DFT results

- monoclinic ZrO2 (P21/c), sulfur-on-oxygen substitution (S_O), O site, CN = 3 (Zr), d_avg = 2.09 Å, M = 0 μB (q = +4), 1 μB (q = +3): DD-r2SCAN (remark: it has rearranged away from the named sites; one charge is never the lowest (negative U); a lower electronic state was found; one vibration describes it poorly; the host also self-traps holes; such barriers missed their lab check, and real ones can be far lower) classical hole-capture energy barrier from the crossing of the configuration-coordinate curves, initial charge +3 0.01 eV, Marcus hole-capture barrier, q = +3 0.01 eV
- monoclinic HfO2 (P21/c), rhenium-on-hafnium substitution (Re_Hf), total magnetic moment 1 μB for q = -2 and 0 μB for q = -3, metastable configuration at q = -2: HISS (remark: one charge is never the lowest (negative U); such barriers missed their lab check, and real ones can be far lower) classical electron capture barrier at charge -2 from the configuration coordinate diagram 0.00 eV, nonradiative electron capture barrier in the Marcus approximation, charge state -2 before capture 0.00 eV
- Si-I, defect pair of carbon on a lattice site and arsenic on a lattice site (C_Si–As_Si), total spin moment of 1 μB in the 0 charge state and 0 μB in the -1 charge state: DD-r2SCAN (remark: the pair isn't bound at some charges; such barriers missed their lab check, and real ones can be far lower) classical electron capture barrier at charge 0 from the configuration coordinate diagram 0.03 eV, nonradiative electron capture barrier in the Marcus approximation, charge state 0 before capture 0.02 eV, Marcus hole-capture barrier, q = -1 1.08 eV
- ZB InP, oxygen-on-phosphorus substitution (O_P), total spin moment of 0 μB in the +1 charge state and 1 μB in the 0 charge state: HISS (remark: such barriers missed their lab check, and real ones can be far lower) classical electron capture barrier at charge +1 from the configuration coordinate diagram 0.07 eV, nonradiative electron capture barrier in the Marcus approximation, charge state +1 before capture 0.07 eV
- alpha-quartz SiO2, carbon at an interstitial site (C_i), total spin moment of 1 μB in the -1 charge state and 0 μB in the -2 charge state: DFT-r2SCAN (remark: such barriers missed their lab check, and real ones can be far lower) classical electron capture barrier at charge -1 from the configuration coordinate diagram 0.10 eV, nonradiative electron capture barrier in the Marcus approximation, charge state -1 before capture 0.10 eV
- α-GaN, silver at an interstitial site (Ag_i), total spin moment of 1 μB in the +2 charge state and 0 μB in the +1 charge state: HISS (remark: such barriers missed their lab check, and real ones can be far lower) classical hole-capture energy barrier from the crossing of the configuration-coordinate curves, initial charge +1 0.00 eV, Marcus hole-capture barrier, q = +1 0.00 eV
- InGaZnO4 (P2/m), iridium-on-gallium substitution (Ir_Ga), cation-ordered cell, M = 0 μB at charge +2, M = 1 μB at charge +1: DD-r2SCAN (remark: a lower electronic state was found; such barriers missed their lab check, and real ones can be far lower) classical electron capture barrier at charge +2 from the configuration coordinate diagram 0.18 eV, nonradiative electron capture barrier in the Marcus approximation, charge state +2 before capture 0.21 eV, classical hole-capture energy barrier from the crossing of the configuration-coordinate curves, initial charge +1 0.07 eV, Marcus hole-capture barrier, q = +1 0.04 eV
- zinc-blende SiGe (F-43m), Re on Si's site, an ordered alloy, net spin 1 μB at charge 0 and 0 μB at charge -1: HISS (remark: from an extrapolated curve; such barriers missed their lab check, and real ones can be far lower) classical hole-capture energy barrier from the crossing of the configuration-coordinate curves, initial charge -1 2.37 eV
- alpha-Al2O3, rhodium at an interstitial site (Rh_i), total spin moment of 1 μB in the 0 charge state and 0 μB in the -1 charge state: DFT-HSE06 (remark: one vibration describes it poorly; such barriers missed their lab check, and real ones can be far lower) classical electron capture barrier at charge 0 from the configuration coordinate diagram 0.09 eV, nonradiative electron capture barrier in the Marcus approximation, charge state 0 before capture 0.02 eV, Marcus hole-capture barrier, q = -1 2.03 eV
- β-Ga2O3, nitrogen-on-oxygen substitution (N_O), 4-coordinate O site, mean O–Ga bond length 2.01 Å, spin-only moments 1 μB (charge 0) and 0 μB (charge -1), charge 0 in a higher-lying local minimum: HISS (remark: the host also self-traps holes; from an extrapolated curve; such barriers missed their lab check, and real ones can be far lower) classical hole-capture energy barrier from the crossing of the configuration-coordinate curves, initial charge -1 0.29 eV
- ordered Hf0.5Zr0.5O2 (Pc), tungsten-on-hafnium substitution (W_Hf), total spin moment of 0 μB in the +2 charge state and 1 μB in the +1 charge state: DFT-HSE06 (remark: such barriers missed their lab check, and real ones can be far lower) classical electron capture barrier at charge +2 from the configuration coordinate diagram 0.78 eV, nonradiative electron capture barrier in the Marcus approximation, charge state +2 before capture 0.66 eV
- 2H-AlN, hydrogen at an interstitial site (H_i), total spin moment of 1 μB in the 0 charge state and 0 μB in the -1 charge state: DFT-r2SCAN (remark: one charge is never the lowest (negative U); such barriers missed their lab check, and real ones can be far lower) classical electron capture barrier at charge 0 from the configuration coordinate diagram 0.54 eV, nonradiative electron capture barrier in the Marcus approximation, charge state 0 before capture 0.71 eV, classical hole-capture energy barrier from the crossing of the configuration-coordinate curves, initial charge -1 0.24 eV, Marcus hole-capture barrier, q = -1 0.10 eV